{"compound": "ErPr2Si2", "space_group": "P4/mbm", "method": "r2SCAN meta-GGA", "formation enthalpy [eV/atom]": -0.76}
{"compound": "CaIr2Ta2", "space_group": "I4/mmm", "method": "r2SCAN meta-GGA", "formation enthalpy [eV/atom]": -0.60}
{"compound": "CoGe2", "space_group": "Cmce", "method": "DFT (PBEsol)", "formation enthalpy [eV/atom]": -0.24}
{"compound": "BiNdO4", "space_group": "C2/c", "method": "r2SCAN meta-GGA", "formation enthalpy [eV/atom]": -2.13}
{"compound": "Al2MoO6", "space_group": "Pbcn", "method": "r2SCAN+U", "formation enthalpy [eV/atom]": -2.69}
{"compound": "N3Ta2", "space_group": "P2_1/m", "system": "nonmagnetic calculation", "method": "r2SCAN meta-GGA", "formation enthalpy [eV/atom]": -1.24}
{"compound": "C5Sc4", "space_group": "Pbam", "method": "r2SCAN meta-GGA", "formation enthalpy [eV/atom]": -0.55}
{"compound": "cubic TeZn", "experiment": "formation enthalpy -119.3 kJ/mol (298 K)", "method": "r2SCAN+rVV10", "formation enthalpy [eV/atom]": -0.53}
{"compound": "tetragonal spinel CdMn2O4", "method": "r2SCAN meta-GGA", "formation enthalpy [eV/atom]": -1.87}
{"compound": "half-Heusler BiGdNi", "method": "r2SCAN meta-GGA", "formation enthalpy [eV/atom]": -0.72}
{"compound": "AgAlMg2S4", "space_group": "I-42m", "method": "r2SCAN+rVV10", "formation enthalpy [eV/atom]": -1.28}
{"compound": "V6O13", "space_group": "C2/m", "experiment": "formation enthalpy -1062 kcal/mol (298 K)", "method": "HSE06 hybrid DFT", "formation enthalpy [eV/atom]": -2.48}
{"compound": "CHfZr", "space_group": "C2/m", "method": "r2SCAN meta-GGA", "formation enthalpy [eV/atom]": -0.73}
{"compound": "NZr2", "space_group": "P4_2/mnm", "method": "DFT (PBEsol)", "formation enthalpy [eV/atom]": -1.38}
{"compound": "Ag2Se2SnTe2Zn", "space_group": "C2", "method": "r2SCAN+rVV10", "formation enthalpy [eV/atom]": -0.30}
{"compound": "Al36MnTi36Zr35", "space_group": "R-3m", "method": "DFT (PBEsol)", "formation enthalpy [eV/atom]": -0.33}
{"compound": "SrCaYBiO6", "space_group": "P21", "method": "r2SCAN meta-GGA", "formation enthalpy [eV/atom]": -2.66}
{"compound": "Bi2IO4Tm", "space_group": "P4/mmm", "method": "r2SCAN meta-GGA", "formation enthalpy [eV/atom]": -2.11}
{"compound": "Mg16P16PtSr7", "space_group": "Cm", "method": "DFT (PBEsol)", "formation enthalpy [eV/atom]": -0.87}
{"compound": "AsRhSr", "space_group": "P2_13", "method": "r2SCAN meta-GGA", "formation enthalpy [eV/atom]": -1.00}
{"compound": "CuK2Se4Ta", "space_group": "Fddd", "method": "r2SCAN meta-GGA", "formation enthalpy [eV/atom]": -1.12}
{"compound": "K2O2Sn", "space_group": "P-1", "method": "r2SCAN+rVV10", "formation enthalpy [eV/atom]": -1.60}
{"compound": "GaIn3O6", "space_group": "Ia-3", "system": "nonmagnetic calculation", "method": "r2SCAN meta-GGA", "formation enthalpy [eV/atom]": -1.87}
{"compound": "AlCu2InSe4", "space_group": "I-4", "method": "HSEsol", "formation enthalpy [eV/atom]": -0.70}
{"compound": "Pb16Ti15RuO48", "space_group": "I4mm", "method": "r2SCAN meta-GGA", "formation enthalpy [eV/atom]": -2.45}
{"compound": "Bi2InO4F", "space_group": "P2/m", "method": "r2SCAN meta-GGA", "formation enthalpy [eV/atom]": -1.66}
{"compound": "CdKSb", "space_group": "P6_3/mmc", "method": "r2SCAN+rVV10", "formation enthalpy [eV/atom]": -0.49}
{"compound": "Cu2CdSnTe3S", "space_group": "Cm", "method": "r2SCAN+rVV10", "formation enthalpy [eV/atom]": -0.30}
{"compound": "NpCo2Si2", "space_group": "I4/mmm", "method": "r2SCAN meta-GGA", "formation enthalpy [eV/atom]": -0.60}
{"compound": "Nb2Si", "space_group": "I4/mcm", "method": "r2SCAN meta-GGA", "formation enthalpy [eV/atom]": -0.63}
{"compound": "CsCl-type MnV", "system": "nonmagnetic calculation", "method": "r2SCAN meta-GGA", "formation enthalpy [eV/atom]": -0.14}
{"compound": "ErTa2N4", "space_group": "Cmcm", "method": "r2SCAN meta-GGA", "formation enthalpy [eV/atom]": -1.60}